First-principles data

According to r2SCAN, the recoil ejection of AsH from the surface of GaAs(110), with one OH on each top Ga and one H on each top As (kick along the outward normal to the group AsH as a whole, which has 3 As-Ga bonds to the surface and whose As lies 2.08 Å below the highest atom, 1.35 nm² cell at 0 K) has a mean As–Ga anchoring bond length, pre-kick of 2.45 Å, a length of the group's internal As-H bond before the kick of 1.51 Å, a net Bader (AIM) charge on the group in the pre-recoil state of -0.44 e, an initial Bader charge of the As recoil atom of -0.29 e and an average net atomic charge (Bader) per Ga atom bonded to it before the recoil is applied of 0.97 e.